Computed values

According to PBEsol + Boltzmann transport with a constant mean free path, Mg2Pd in Fd-3m (r2SCAN structure) (remark: the same calculation in r2SCAN missed its lab check) has an apparent carrier density from the size of the mean Hall coefficient at 295 K of 4.92 ×10²² cm⁻³ and a Hall mobility at 295 K per nm of mean free path of 0.792 cm²/(V s).